{"formula": "Zr3Pt2Ga4", "sg": "C2/m", "xc": "DFT (r2SCAN)", "absorption cross section per unit volume of a small sphere in water from 400 to 700 nm [μm²/μm³]": 12, "absorption cross section per unit volume of a small sphere in water from 700 to 1350 nm [μm²/μm³]": 3.9}
{"formula": "rhombohedral Al₄NiYGe₂", "sg": "R3̄m, no. 166", "xc": "DFT (r2SCAN)", "absorption cross section per unit volume of a small sphere in water from 400 to 700 nm [μm²/μm³]": 11, "absorption cross section per unit volume of a small sphere in water from 700 to 1350 nm [μm²/μm³]": 5.5}
{"formula": "CaNi2SiAs", "sg": "I4mm", "xc": "DFT (r2SCAN)", "absorption cross section per unit volume of a small sphere in water from 400 to 700 nm [μm²/μm³]": 19, "absorption cross section per unit volume of a small sphere in water from 700 to 1350 nm [μm²/μm³]": 9.3}
{"formula": "tetragonal Ga₂AuRh₄Mn", "sg": "P4/mmm, no. 123", "xc": "DFT (r2SCAN)", "absorption cross section per unit volume of a small sphere in water from 400 to 700 nm [μm²/μm³]": 14, "absorption cross section per unit volume of a small sphere in water from 700 to 1350 nm [μm²/μm³]": 5.3}
{"formula": "monoclinic HfSc₅N₅", "sg": "C2/m, no. 12", "xc": "DFT (r2SCAN)", "absorption cross section per unit volume of a small sphere in water from 400 to 700 nm [μm²/μm³]": 24, "absorption cross section per unit volume of a small sphere in water from 700 to 1350 nm [μm²/μm³]": 13}
{"formula": "trigonal SnGa₆La₂", "sg": "P3̄m1, no. 164", "xc": "DFT (r2SCAN)", "absorption cross section per unit volume of a small sphere in water from 400 to 700 nm [μm²/μm³]": 11, "absorption cross section per unit volume of a small sphere in water from 700 to 1350 nm [μm²/μm³]": 3.2}
{"formula": "CuPdSe3", "sg": "P21/m", "xc": "DFT (r2SCAN)", "absorption cross section per unit volume of a small sphere in water from 400 to 700 nm [μm²/μm³]": 23, "absorption cross section per unit volume of a small sphere in water from 700 to 1350 nm [μm²/μm³]": 4.7}
{"formula": "monoclinic MoP₂", "sg": "C2/m, no. 12", "xc": "DFT (r2SCAN)", "absorption cross section per unit volume of a small sphere in water from 400 to 700 nm [μm²/μm³]": 6.2, "absorption cross section per unit volume of a small sphere in water from 700 to 1350 nm [μm²/μm³]": 3.7}
{"formula": "Y4PdAg2Al", "sg": "R-3m", "xc": "DFT (r2SCAN)", "absorption cross section per unit volume of a small sphere in water from 400 to 700 nm [μm²/μm³]": 23, "absorption cross section per unit volume of a small sphere in water from 700 to 1350 nm [μm²/μm³]": 8.2}
{"formula": "monoclinic Zn₃Cu₂Ba₂", "sg": "C2/m, no. 12", "xc": "DFT (r2SCAN)", "absorption cross section per unit volume of a small sphere in water from 400 to 700 nm [μm²/μm³]": 21, "absorption cross section per unit volume of a small sphere in water from 700 to 1350 nm [μm²/μm³]": 5.5}
{"formula": "tetragonal AuCaSr₂Ba", "sg": "P4/mmm, no. 123", "xc": "DFT (r2SCAN)", "absorption cross section per unit volume of a small sphere in water from 400 to 700 nm [μm²/μm³]": 47, "absorption cross section per unit volume of a small sphere in water from 700 to 1350 nm [μm²/μm³]": 9.2}
{"formula": "SrC", "sg": "C2/m", "xc": "r2SCAN+rVV10", "absorption cross section per unit volume of a small sphere in water from 400 to 700 nm [μm²/μm³]": 36, "absorption cross section per unit volume of a small sphere in water from 700 to 1350 nm [μm²/μm³]": 20}
{"formula": "tetragonal Zn₄CuMg₅", "sg": "P4/mmm, no. 123", "xc": "DFT (r2SCAN)", "absorption cross section per unit volume of a small sphere in water from 400 to 700 nm [μm²/μm³]": 8.0, "absorption cross section per unit volume of a small sphere in water from 700 to 1350 nm [μm²/μm³]": 1.2}
{"formula": "orthorhombic Zn₃Au₂Ba₃", "sg": "Cmcm, no. 63", "xc": "DFT (r2SCAN)", "absorption cross section per unit volume of a small sphere in water from 400 to 700 nm [μm²/μm³]": 38, "absorption cross section per unit volume of a small sphere in water from 700 to 1350 nm [μm²/μm³]": 5.6}
{"formula": "La2AgAu4Zn3", "sg": "P-4m2", "xc": "DFT (r2SCAN)", "absorption cross section per unit volume of a small sphere in water from 400 to 700 nm [μm²/μm³]": 29, "absorption cross section per unit volume of a small sphere in water from 700 to 1350 nm [μm²/μm³]": 3.9}
{"formula": "tetragonal InAuAg", "sg": "P4/nmm, no. 129", "xc": "DFT (r2SCAN)", "absorption cross section per unit volume of a small sphere in water from 400 to 700 nm [μm²/μm³]": 16, "absorption cross section per unit volume of a small sphere in water from 700 to 1350 nm [μm²/μm³]": 2.1}